DFT results

compound  symmetry  case  method  remark  result
Al_Si defect near the interface of SiO₂ with the polar faces of Al₀.₂₅Ga₀.₇₅N  -  1.9 Å deep in a-SiO₂ on N-face Al₀.₂₅Ga₀.₇₅N (0001̄), interface 2, 1 N + 3 O neighbours  TASK  one site in one model; the same calculation in HSE06 missed its lab check  transition level above valence band of Al0.25Ga0.75N (0/-1) 0.90 eV
C-type yttrium oxide  -  complex of a Hf-for-Y substitution and a N-for-O substitution, ground-state configuration in each charge state  hybrid DFT (HSE06)  its two charges lie on unlike sites or axes; not checked against measurements  transition level above valence band (0/-1) 5.46 eV; pressure coefficient of the transition level's height above the valence band (0/-1) 22 meV/GPa; pressure coefficient of the transition level's depth below the conduction band (0/-1) 7 meV/GPa
monoclinic hafnium oxide  P2₁/c  interstitial P atom, defect charge of +3  hybrid DFT (HSE06)  -  on-site force constant of P (softest direction) 37.6 eV/Å²; on-site force constant of P (intermediate direction) 44.6 eV/Å²; on-site force constant of P (stiffest direction) 51.3 eV/Å²
P21/c Hf₀.₅Zr₀.₅O₂ co-doped with 6.25% La on the cation sublattice and 3.12% H on the anion sublattice  -  zero pressure, one Hf₁₅Zr₁₅La₂O₆₂H₂ SQS  DFT (r2SCAN)  not checked against measurements  shortest edge of the pseudocubic cell 5.163 Å; middle edge of the pseudocubic cell 5.234 Å; longest edge of the pseudocubic cell 5.327 Å
rutile-structured TiO₂ with 1 zinc substituted for titanium and 2 interstitially incorporated hydrogen per 16 formula units  -  most stable configuration found, fully relaxed, P1̄ symmetry, ideal rutile axes, a ≤ b  DFT (LDA)  not checked against measurements; the rutile cell can't hold a distortion that may lower it; functionals disagree on whether it's polar; undoped rutile TiO2 comes out much too soft; includes local shifts around the defects  ionic polarization from formal charges 0.0 μC/cm²
hydroxylated hexagonal La2O3(0001), with 10.0 OH per nm²  -  surface O atom (bonded to 5 La; 3.3 Å below the adsorbate-free surface's top heavy atom) beside reacted Cl2 (split into 2 × Cl (on La)), coverage 0.83 per nm²  r2SCAN on r2SCAN+rVV10 geometries  one of several forms of this termination; the surface is metastable, as it has a lower form; other products may be lower; a little less sure, as it converged slowly  Bader charge of O (with the core hole, counting its charge) -0.84 e
Ir(100) surface carrying 10.2 adsorbed bromine atoms per nm², with no termination before adsorption  -  removal of one surface atom as IrBr3(g), periodic surface cell, 1.18 nm² in area  RPBE//r2SCAN+rVV10  not checked against measurements; an upper bound  removal energy (at the easiest site found, with any ligands taken from the surface) 0.23 eV
[WO₂(C₂HO₄)(C₂H₂O₄)(OH)(H₂O)] = [WO₂(C₂HO₄)(C₂O₄)(H₂O)]⁻ + H₂O + H⁺ in water  -  ligand, in any protonation state: oxalate  ωB97M-V/SMD//B3LYP-D4 with no outer waters and a literature proton hydration energy  this method missed its lab check; the method's mean absolute error on like measurements is 4.1 log units  pKa at 25 °C -11.3; standard Gibbs energy of reaction at 25 °C -64.5 kJ/mol